Calculated properties

| formula | symmetry | system | method | electronic density of states near the Fermi level (within about 0.2 eV) [states/eV per atom] | strain energy [meV atom⁻¹] | mean in-plane stress (negative in compression) [GPa] |
|---|---|---|---|---|---|---|
| GePb5Sn2 | Pm, No. 6 | +4.5% biaxial strain parallel to (001) | HSE03 | 0.196 | 30.76 | 2.668 |